First-principles data

- Ar at the Σ5 (310)[001] symmetric tilt grain boundary in fcc Cu, substituting on the most open Cu site, one solute atom per 0.81 nm²: DFT (r2SCAN) (remark: this method missed its lab check) segregation energy from a substitutional site in bulk Cu (negative if bound) -1.70 eV